Relaxed structures from a DFT study of S on C's site at the Si core of the Lomer edge dislocation in SiC (F-43m)

They can include metastable forms and reference structures, such as a clean host or a free molecule. Learned potentials proposed many of the starting structures, and made any amorphous part.

The defect in the dipole's cell (C279SSi280, charge +1, net moment 1 μB), relaxed in r2SCAN:
560
Lattice="15.3561 -15.482 -1.5404 15.3562 15.482 1.5401 0 0 12.3218" pbc="T T T"
Si 15.3 -13.824 0.001
C 13.91 -12.652 0
C 16.958 -12.725 0
Si 15.744 -9.395 0.001
Si 18.821 -9.436 0.004
Si 12.735 -9.318 0.001
Si 9.728 -9.206 0
C 14.275 -8.263 0.001
C 17.312 -8.303 0.001
C 20.426 -8.344 0.003
C 8.187 -8.192 0
C 11.269 -8.205 0
Si 6.649 -5.161 0.001
Si 9.727 -5.161 0.001
Si 12.739 -5.074 0.001
Si 15.74 -4.994 0.001
Si 18.825 -4.948 0.001
Si 21.967 -4.876 0.001
Si 25.118 -4.876 0.001
C 8.188 -4.172 0
C 5.177 -4.057 0.001
C 11.199 -4.058 0.001
C 14.174 -3.914 0.002
C 17.222 -3.864 0.001
C 20.343 -3.791 0
C 26.744 -3.791 0
C 23.543 -3.691 0
Si 7.03 -1.041 -0.001
Si 9.349 -1.042 0
Si 4.121 -0.716 0.014
Si 12.259 -0.718 0.015
Si 1.096 -0.595 0.002
Si 15.281 -0.596 0.003
Si 18.369 -0.52 0.001
Si 28.718 -0.519 0
Si 21.555 -0.365 0
Si 25.532 -0.364 0
C 15.06 -14.908 1.541
Si 14.069 -11.563 1.541
Si 17.116 -11.63 1.541
C 18.756 -10.559 1.541
C 15.661 -10.489 1.541
C 12.675 -10.373 1.54
Si 8.188 -7.182 1.541
Si 11.272 -7.186 1.541
Si 14.288 -7.196 1.541
Si 17.325 -7.191 1.542
Si 20.432 -7.192 1.544
Si 23.542 -7.194 1.544
C 6.641 -6.173 1.541
C 9.734 -6.173 1.541
C 12.778 -6.118 1.541
C 15.79 -6.085 1.541
C 18.867 -6.073 1.541
C 21.988 -6.032 1.541
Si 8.189 -3.173 1.541
Si 5.248 -3.02 1.542
Si 11.13 -3.021 1.542
Si 14.06 -2.837 1.546
Si 17.107 -2.764 1.542
Si 20.261 -2.666 1.541
Si 26.825 -2.666 1.54
Si 23.542 -2.534 1.54
C 6.77 -2.043 1.539
C 9.607 -2.045 1.539
C 15.478 -1.679 1.543
C 18.568 -1.615 1.541
C 28.521 -1.614 1.541
C 21.775 -1.48 1.54
C 25.312 -1.48 1.54
Si 6.196 1.435 1.549
Si 10.183 1.431 1.549
Si 3.023 1.59 1.543
Si 13.354 1.587 1.543
Si 16.43 1.656 1.541
Si 19.444 1.757 1.54
Si 27.642 1.758 1.54
Si 22.255 2.086 1.54
Si 24.831 2.086 1.54
C 4.763 2.658 1.542
C 11.612 2.657 1.541
C 14.772 2.757 1.54
C 17.82 2.83 1.54
C 20.702 3.05 1.54
C 26.384 3.05 1.54
C 23.543 3.323 1.54
Si 12.909 6.044 1.544
Si 15.987 6.086 1.541
Si 18.995 6.164 1.541
Si 22.003 6.276 1.541
C 8.186 7.119 1.544
C 11.303 7.137 1.543
C 14.418 7.179 1.541
C 17.455 7.219 1.541
C 20.461 7.277 1.541
Si 18.993 10.408 1.541
Si 12.905 10.534 1.541
Si 15.992 10.488 1.541
C 14.51 11.619 1.541
C 17.559 11.569 1.542
C 3.913 -1.774 1.55
C 12.465 -1.777 1.551
C 8.184 2.427 1.557
Si 6.61 5.975 1.562
Si 9.762 5.972 1.561
Si 15.306 -13.822 3.081
C 13.913 -12.652 3.081
C 16.964 -12.726 3.08
Si 15.745 -9.396 3.081
Si 18.825 -9.438 3.081
Si 12.736 -9.318 3.081
Si 9.728 -9.207 3.081
C 14.275 -8.264 3.081
C 17.313 -8.305 3.081
C 20.429 -8.348 3.08
C 8.187 -8.193 3.081
C 11.269 -8.205 3.081
Si 6.65 -5.161 3.081
Si 9.726 -5.16 3.081
Si 12.738 -5.073 3.081
Si 15.738 -4.993 3.082
Si 18.823 -4.947 3.081
Si 21.966 -4.874 3.081
Si 25.119 -4.874 3.081
C 8.188 -4.171 3.081
C 5.178 -4.057 3.081
C 11.198 -4.058 3.082
C 14.172 -3.914 3.084
C 17.22 -3.863 3.082
C 20.342 -3.79 3.081
C 26.745 -3.79 3.081
C 23.543 -3.69 3.081
Si 7.039 -1.035 3.081
Si 9.34 -1.036 3.081
Si 4.165 -0.683 3.084
Si 12.214 -0.685 3.084
Si 1.113 -0.588 3.081
Si 15.263 -0.589 3.081
Si 18.363 -0.518 3.081
Si 28.725 -0.517 3.081
Si 21.553 -0.364 3.081
Si 25.533 -0.364 3.08
C 5.891 0.377 3.081
C 10.488 0.375 3.082
C 2.791 0.511 3.082
C 13.587 0.51 3.081
C 16.672 0.573 3.081
C 19.765 0.672 3.081
C 27.323 0.673 3.08
C 22.725 1.07 3.081
C 24.361 1.07 3.08
Si 8.186 3.595 3.107
Si 4.898 3.769 3.087
Si 11.476 3.768 3.086
Si 14.614 3.851 3.081
Si 17.661 3.918 3.081
Si 20.61 4.1 3.081
Si 26.476 4.101 3.08
Si 23.543 4.288 3.08
C 6.591 4.79 3.084
C 9.782 4.788 3.084
C 12.974 4.923 3.081
C 16.069 4.993 3.081
C 19.055 5.109 3.081
C 22.013 5.271 3.081
C 25.073 5.271 3.08
Si 11.297 8.289 3.084
Si 14.405 8.29 3.082
Si 17.444 8.286 3.081
Si 20.459 8.296 3.081
C 12.863 9.409 3.081
C 15.941 9.398 3.082
C 18.953 9.365 3.081
C 9.742 9.45 3.082
Si 17.674 12.647 3.085
Si 14.624 12.719 3.082
C 16.255 13.805 3.083
C 15.06 -14.908 4.621
Si 14.069 -11.563 4.62
Si 17.116 -11.631 4.62
C 18.756 -10.559 4.62
C 15.661 -10.489 4.621
C 12.675 -10.373 4.621
Si 8.188 -7.183 4.621
Si 11.272 -7.186 4.621
Si 14.287 -7.196 4.62
Si 17.326 -7.192 4.62
Si 20.432 -7.192 4.617
Si 23.542 -7.194 4.617
C 6.641 -6.173 4.621
C 9.733 -6.173 4.621
C 12.777 -6.118 4.621
C 15.791 -6.086 4.621
C 18.867 -6.074 4.62
C 21.988 -6.032 4.62
Si 8.188 -3.17 4.621
Si 5.25 -3.016 4.621
Si 11.128 -3.017 4.621
Si 14.051 -2.829 4.621
Si 17.104 -2.762 4.621
Si 20.259 -2.665 4.621
Si 26.827 -2.665 4.621
Si 23.542 -2.534 4.621
C 6.77 -2.043 4.621
C 9.607 -2.044 4.621
C 3.925 -1.762 4.621
C 12.452 -1.763 4.621
C 15.472 -1.675 4.621
C 18.565 -1.614 4.621
C 28.524 -1.613 4.621
C 21.774 -1.48 4.621
C 25.313 -1.479 4.621
Si 6.225 1.438 4.621
Si 10.154 1.434 4.62
Si 3.038 1.595 4.621
Si 13.338 1.593 4.621
Si 16.425 1.658 4.621
Si 19.441 1.757 4.621
Si 27.645 1.758 4.621
Si 22.255 2.086 4.621
Si 24.831 2.086 4.621
C 8.185 2.41 4.621
C 4.774 2.656 4.621
C 11.601 2.656 4.62
C 14.766 2.757 4.621
C 17.817 2.83 4.621
C 20.701 3.049 4.621
C 26.385 3.049 4.621
C 23.543 3.323 4.621
Si 6.616 5.958 4.621
Si 9.757 5.956 4.621
Si 12.905 6.043 4.621
Si 15.986 6.085 4.621
Si 18.995 6.163 4.621
Si 22.002 6.275 4.621
C 8.187 7.115 4.621
C 11.3 7.134 4.621
C 14.417 7.178 4.621
C 17.455 7.219 4.621
C 20.461 7.277 4.621
Si 18.995 10.409 4.621
Si 12.907 10.535 4.621
Si 15.994 10.489 4.622
C 14.512 11.62 4.622
C 17.561 11.57 4.624
Si 8.186 3.595 6.135
Si 15.3 -13.824 6.16
C 13.91 -12.652 6.161
C 16.958 -12.725 6.161
Si 15.744 -9.395 6.16
Si 18.821 -9.437 6.157
Si 12.735 -9.318 6.161
Si 9.728 -9.206 6.161
C 14.275 -8.263 6.161
C 17.312 -8.304 6.16
C 20.426 -8.344 6.157
C 8.187 -8.192 6.161
C 11.269 -8.205 6.161
Si 6.65 -5.161 6.16
Si 9.726 -5.161 6.16
Si 12.738 -5.073 6.16
Si 15.739 -4.994 6.16
Si 18.824 -4.948 6.16
Si 21.967 -4.876 6.16
Si 25.118 -4.875 6.16
C 8.188 -4.171 6.161
C 5.178 -4.057 6.16
C 11.198 -4.058 6.16
C 14.172 -3.914 6.158
C 17.221 -3.864 6.16
C 20.342 -3.791 6.161
C 26.745 -3.791 6.161
C 23.543 -3.691 6.161
Si 7.039 -1.035 6.161
Si 9.339 -1.036 6.161
Si 4.165 -0.683 6.158
Si 12.213 -0.685 6.157
Si 1.113 -0.588 6.16
Si 15.263 -0.589 6.161
Si 18.362 -0.518 6.161
Si 28.724 -0.517 6.161
Si 21.553 -0.364 6.161
Si 25.533 -0.364 6.161
C 5.89 0.377 6.16
C 10.487 0.375 6.16
C 2.79 0.511 6.161
C 13.586 0.51 6.16
C 16.672 0.573 6.161
C 19.765 0.672 6.161
C 27.322 0.673 6.161
C 22.725 1.07 6.161
C 24.361 1.07 6.161
Si 4.898 3.769 6.155
Si 11.476 3.768 6.155
Si 14.614 3.851 6.16
Si 17.661 3.918 6.161
Si 20.61 4.1 6.161
Si 26.476 4.101 6.161
Si 23.543 4.288 6.161
C 6.591 4.79 6.157
C 9.782 4.788 6.157
C 12.974 4.923 6.16
C 16.069 4.993 6.161
C 19.055 5.109 6.161
C 22.013 5.271 6.161
C 25.073 5.271 6.161
Si 11.297 8.289 6.157
Si 14.405 8.29 6.16
Si 17.444 8.286 6.161
Si 20.46 8.296 6.161
C 12.863 9.409 6.16
C 15.941 9.397 6.161
C 18.954 9.365 6.161
C 9.742 9.45 6.16
Si 14.628 12.721 6.161
Si 17.683 12.655 6.161
C 16.261 13.808 6.161
C 15.049 -14.91 7.701
Si 14.065 -11.563 7.701
Si 17.107 -11.631 7.698
C 18.752 -10.556 7.7
C 15.658 -10.487 7.701
C 12.673 -10.372 7.701
Si 8.188 -7.182 7.701
Si 11.272 -7.186 7.701
Si 14.288 -7.196 7.701
Si 17.326 -7.192 7.701
Si 20.434 -7.194 7.7
Si 23.542 -7.194 7.698
C 6.641 -6.173 7.701
C 9.734 -6.173 7.701
C 12.778 -6.118 7.701
C 15.791 -6.085 7.701
C 18.869 -6.076 7.701
C 21.988 -6.034 7.701
Si 8.189 -3.173 7.701
Si 5.248 -3.02 7.7
Si 11.13 -3.021 7.7
Si 14.06 -2.837 7.696
Si 17.108 -2.764 7.7
Si 20.261 -2.666 7.701
Si 26.825 -2.666 7.701
Si 23.542 -2.534 7.701
C 6.77 -2.043 7.703
C 9.607 -2.044 7.702
C 3.913 -1.774 7.691
C 12.465 -1.776 7.691
C 15.478 -1.679 7.699
C 18.568 -1.615 7.701
C 28.52 -1.614 7.7
C 21.775 -1.481 7.701
C 25.312 -1.48 7.701
Si 6.196 1.435 7.692
Si 10.184 1.431 7.692
Si 3.023 1.59 7.698
Si 13.354 1.587 7.698
Si 16.43 1.656 7.701
Si 19.444 1.757 7.701
Si 27.642 1.758 7.701
Si 22.255 2.086 7.701
Si 24.831 2.086 7.701
C 8.182 2.427 7.684
C 4.762 2.657 7.7
C 11.612 2.658 7.7
C 14.772 2.757 7.701
C 17.82 2.83 7.701
C 20.702 3.05 7.701
C 26.384 3.05 7.701
C 23.543 3.323 7.701
Si 6.609 5.974 7.68
Si 9.762 5.972 7.68
Si 12.909 6.044 7.697
Si 15.987 6.086 7.7
Si 18.995 6.163 7.701
Si 22.003 6.275 7.701
C 8.186 7.118 7.698
C 11.303 7.137 7.698
C 14.418 7.179 7.7
C 17.456 7.219 7.701
C 20.461 7.277 7.701
Si 18.995 10.409 7.7
Si 12.906 10.534 7.7
Si 15.993 10.489 7.7
C 14.511 11.619 7.701
C 17.561 11.57 7.698
Si 8.183 3.746 9.047
Si 15.284 -13.826 9.241
C 13.901 -12.651 9.242
C 16.932 -12.722 9.241
Si 15.744 -9.395 9.241
Si 18.824 -9.438 9.241
Si 12.735 -9.318 9.241
Si 9.728 -9.206 9.241
C 20.431 -8.351 9.241
C 14.275 -8.263 9.241
C 17.313 -8.304 9.241
C 8.187 -8.192 9.242
C 11.269 -8.205 9.241
Si 6.649 -5.161 9.241
Si 9.727 -5.161 9.241
Si 12.739 -5.074 9.241
Si 15.74 -4.994 9.241
Si 18.826 -4.949 9.241
Si 21.967 -4.876 9.241
Si 25.118 -4.876 9.241
C 8.188 -4.172 9.242
C 5.177 -4.057 9.241
C 11.199 -4.058 9.241
C 14.174 -3.914 9.24
C 17.223 -3.865 9.241
C 20.343 -3.792 9.241
C 26.744 -3.791 9.241
C 23.543 -3.692 9.241
Si 7.03 -1.041 9.242
Si 9.349 -1.042 9.242
Si 4.12 -0.716 9.227
Si 12.259 -0.718 9.227
Si 1.096 -0.595 9.239
Si 15.281 -0.596 9.239
Si 18.369 -0.52 9.241
Si 28.718 -0.519 9.241
Si 21.554 -0.365 9.241
Si 25.531 -0.364 9.241
C 5.83 0.339 9.217
C 10.55 0.335 9.215
C 2.767 0.502 9.238
C 13.612 0.5 9.237
C 16.684 0.571 9.241
C 19.77 0.672 9.241
C 27.318 0.672 9.241
C 22.726 1.07 9.241
C 24.36 1.07 9.241
Si 4.878 3.767 9.228
Si 11.495 3.767 9.228
Si 14.622 3.851 9.238
Si 17.664 3.918 9.241
Si 20.611 4.101 9.241
Si 26.475 4.101 9.241
Si 23.543 4.288 9.241
C 6.581 4.804 9.232
C 9.789 4.801 9.232
C 12.977 4.927 9.24
C 16.072 4.995 9.241
C 19.056 5.11 9.241
C 22.014 5.272 9.241
C 25.072 5.272 9.241
Si 11.295 8.287 9.24
Si 14.404 8.29 9.241
Si 17.444 8.286 9.241
Si 20.459 8.296 9.241
C 9.742 9.449 9.241
C 12.862 9.407 9.241
C 15.94 9.398 9.241
C 18.953 9.365 9.241
Si 17.674 12.647 9.236
Si 14.624 12.718 9.24
C 16.255 13.804 9.239
C 15.049 -14.91 10.782
Si 14.065 -11.563 10.782
Si 17.107 -11.63 10.785
C 18.752 -10.555 10.783
C 15.658 -10.487 10.782
C 12.674 -10.372 10.782
Si 8.188 -7.182 10.782
Si 11.272 -7.186 10.782
Si 14.288 -7.196 10.782
Si 17.326 -7.192 10.782
Si 20.434 -7.194 10.783
Si 23.542 -7.194 10.785
C 6.641 -6.173 10.782
C 9.734 -6.173 10.782
C 12.778 -6.117 10.782
C 15.791 -6.085 10.782
C 18.869 -6.075 10.782
C 21.989 -6.034 10.782
Si 8.189 -3.175 10.782
Si 5.245 -3.022 10.782
Si 11.133 -3.023 10.782
Si 14.062 -2.838 10.782
Si 17.11 -2.766 10.782
Si 20.262 -2.667 10.782
Si 26.824 -2.667 10.781
Si 23.542 -2.534 10.782
C 6.769 -2.044 10.782
C 9.609 -2.046 10.782
C 3.911 -1.774 10.782
C 12.467 -1.775 10.782
C 15.481 -1.68 10.782
C 18.57 -1.615 10.782
C 28.519 -1.614 10.781
C 21.776 -1.481 10.782
C 25.311 -1.48 10.781
Si 5.878 1.29 10.781
Si 10.523 1.275 10.783
Si 2.964 1.575 10.782
Si 13.413 1.57 10.782
Si 16.447 1.653 10.782
Si 19.449 1.756 10.782
Si 27.637 1.758 10.782
Si 22.256 2.086 10.782
Si 24.83 2.086 10.782
S 8.175 2.293 10.782
C 4.694 2.668 10.782
C 11.682 2.671 10.781
C 14.797 2.759 10.782
C 17.829 2.831 10.782
C 20.705 3.05 10.782
C 26.381 3.051 10.782
C 23.543 3.324 10.782
Si 6.619 5.97 10.781
Si 9.753 5.968 10.782
Si 12.906 6.043 10.782
Si 15.987 6.086 10.782
Si 18.995 6.164 10.782
Si 22.003 6.276 10.782
C 8.186 7.117 10.782
C 11.298 7.131 10.781
C 14.417 7.178 10.781
C 17.455 7.219 10.782
C 20.461 7.277 10.782
Si 18.993 10.408 10.781
Si 12.905 10.533 10.781
Si 15.992 10.488 10.781
C 14.509 11.618 10.781
C 17.559 11.569 10.78
C 5.831 0.34 12.345
C 10.551 0.334 12.349
C 2.767 0.502 12.326
C 13.612 0.5 12.326
C 16.684 0.571 12.322
C 19.77 0.672 12.322
C 27.318 0.672 12.322
C 22.726 1.07 12.322
C 24.361 1.07 12.322
Si 4.878 3.767 12.336
Si 11.494 3.767 12.335
Si 14.622 3.851 12.325
Si 17.664 3.918 12.322
Si 20.611 4.101 12.322
Si 26.475 4.101 12.322
Si 23.543 4.288 12.322
C 6.581 4.805 12.332
C 9.789 4.801 12.331
C 12.977 4.926 12.323
C 16.072 4.995 12.322
C 19.056 5.11 12.322
C 22.014 5.272 12.322
C 25.072 5.272 12.322
Si 11.295 8.287 12.323
Si 14.404 8.29 12.322
Si 17.443 8.286 12.322
Si 20.459 8.296 12.322
C 9.742 9.449 12.322
C 12.862 9.407 12.322
C 15.94 9.398 12.322
C 18.953 9.365 12.322
Si 17.671 12.645 12.322
Si 14.621 12.717 12.322
C 16.252 13.803 12.322
Si 8.183 3.746 12.517
